[PBEsol] InAlO3 in Pm-3m, on the lattice of LaAlO3: D(E) averaged from about 0.2 eV below to about 0.2 eV above E_F = 0.336 states/eV per atom
[r2SCAN] Al₃P₂As in I4̄m2, no. 119, +1.5% isotropic strain within the (001) plane (remark: without LO-TO splitting): top zone-centre optical mode = 438 cm⁻¹
[r2SCAN] Zn2GeSiN4 in I-42m, -1% uniaxial strain along [001]: a = 4.326 angstrom, cell parameter along the c axis = 9.148 angstrom, mass per unit volume = 5.577 g/cm^3, average nearest-neighbor distance = 1.838 angstrom, shortest Si nearest-neighbour distance = 1.761 angstrom, largest Si–ligand distance in the first coordination shell = 1.761 angstrom
[PBEsol] Cd₄SnSb in P4/mmm, no. 123: mass per unit volume = 7.149 g/cm^3, average nearest-neighbor distance = 2.971 angstrom, a = 4.549 angstrom, cell parameter along the c axis = 7.746 angstrom, average distance from the Cd site to its 10 nearest neighbors = 3.256 angstrom